{"formula": "α-cristobalite SiO₂(101) surface with 4.9 single silanols/nm²", "case": "etch step (*O)3SiF + HF(g) → (*O)2SiF2 + *OH (HF breaking the Si-O back bond; biaxially strained by +4%), 1.76 nm² slab model", "xc": "transition-state theory on RPBE//r2SCAN+rVV10", "remark": "r2SCAN+rVV10 missed its lab check on barriers; a higher saddle may lie on the way", "base-10 logarithm of the reaction rate in s⁻¹ per unoccupied site, starting from the gaseous reactant at 1 Torr and 250 °C": -8.6, "base-10 logarithm of the reaction rate in s⁻¹ per unoccupied site, starting from the gaseous reactant at 1 Torr and 600 °C": -4.1, "log10 of the rate constant in s⁻¹ for reaction from the adsorbed state at 25 °C": -13.1, "log10 of the rate constant in s⁻¹ for reaction from the adsorbed state at 250 °C": -2.1, "log10 of the rate constant in s⁻¹ for reaction from the adsorbed state at 600 °C": 3.8}